First-principles data

monoclinic hafnium dioxide (P2_1/c), substitutional Tc on the Hf site, charge 0, spin 3/2, about C1 symmetry, nucleus: Hf with 7 O at 2.05 to 2.27 Å, 3.35 Å from the atom with the most spin by HSE06 (remark: hardly checked against measurements for such a metal; the isotropic part lacks core polarization) -> smallest-magnitude principal value of the ¹⁷⁷Hf hyperfine tensor 5.94 MHz, intermediate-magnitude principal value of the ¹⁷⁷Hf hyperfine tensor 6.35 MHz, hafnium-177 hyperfine interaction tensor eigenvalue farthest from zero 7.22 MHz